Within DFT-PBE, substitutional N on the O site (next to 2 Sn) in Ba3Ti2SnO9 (Cmm2, #35) (with 5.56% nitrogen) is found to have a M_tot per cell of 1 μ_B and a maximum local spin moment of 0.625 μ_B.

Within DFT-r2SCAN, Zn substituting for Co (4-fold site) in Co5O8 (F-43m) (1 in 10) is found to have a M_tot per cell of 0.010 μ_B and a maximum local spin moment of 2.680 μ_B.

The neutral C vacancy in YRh3C (Pm-3m, #221) (40-atom simulation cell) was studied in DFT-PBEsol (remark: doubtful: the moment doesn't fit the electron count, so bands are partly filled on this k-mesh), where its M_tot per cell equals 0.659 μ_B and its maximum local spin moment equals 0.034 μ_B.

Substitutional Ag on the Zn site (3-fold site) in Zn2SnSiO6 (R3, #146) (site fraction 1/8) was studied in DFT-PBE, where its M_tot per cell equals 1 μ_B and its maximum local spin moment equals 0.364 μ_B.

Within DFT-PBE, neutral F at an interstitial site in Li6ZnCl8 (Fm-3m, #225) (30-atom simulation cell) is found to have a M_tot per cell of 1 μ_B and a maximum local spin moment of 0.389 μ_B.

Within DFT-PBE, substitutional Cl on the O site (next to 4 La) in La2Zr2O7 (lanthanum zirconate) (Fd-3m, #227) (site fraction 1/28) is found to have a M_tot per cell of 0.999 μ_B and a maximum local spin moment of 0.142 μ_B.

Substitutional Ge on the P site in Al2PAs (P-4m2, #115) (with 12.5% germanium) was studied in LAK (remark: doubtful), where its M_tot per cell equals 0.333 μ_B and its maximum local spin moment equals 0.098 μ_B.

Substitutional N on the O site (10-fold site) in HfZrO4 (HZO) (P-4m2, #115) (with 6.25% nitrogen) was studied in DFT-PBE, where its M_tot per cell equals 1 μ_B and its maximum local spin moment equals 0.505 μ_B.

Within DFT-r2SCAN, Ta substituting for Zr (site 1 of 2) in HfZr3O8 (I-42m) (1 in 12) is found to have a M_tot per cell of 1 μ_B.

Substitutional Bi on the Zn site in wolframite-type zinc tungstate (site fraction 1/4) was studied in DFT-PBEsol, where its M_tot per cell equals 0.970 μ_B and its maximum local spin moment equals 0.231 μ_B.

Within DFT-HSE06, the neutral Bi self-interstitial in NaBiF6 (sodium hexafluorobismuthate) (Fm-3m, #225) (32-atom simulation cell) (remark: doubtful) is found to have a M_tot per cell of 1 μ_B.

S substituting for Br in LaSeBr (Pnma) (25% S) was studied in optB86b-vdW, where its M_tot per cell equals 0.963 μ_B and its maximum local spin moment equals 0.275 μ_B.

Within AM05, substitutional C on the N site (site 2 of 4) in GaAl3N4 (P3m1, #156) (1-in-16 doping, with +3% equibiaxial strain parallel to (0001)) is found to have a M_tot per cell of 0.959 μ_B and a maximum local spin moment of 0.362 μ_B.

Within RPBE, a neutral N vacancy in ScInN2 (R-3m) (28-atom cell) (remark: doubtful) is found to have a M_tot per cell of 0.281 μ_B and a maximum local spin moment of 0.027 μ_B.

Within r2SCAN+D3(BJ), substitutional Se on the Cl site (1-fold site) in ZrCl4 (zirconium(IV) chloride) (P-1, #2) (site fraction 1/24) is found to have a M_tot per cell of 0.999 μ_B and a maximum local spin moment of 0.531 μ_B.

A neutral H interstitial in zinc-blende GaP (F-43m) (32-atom cell) was studied in PW91, where its M_tot per cell equals 0.917 μ_B and its maximum local spin moment equals 0.107 μ_B.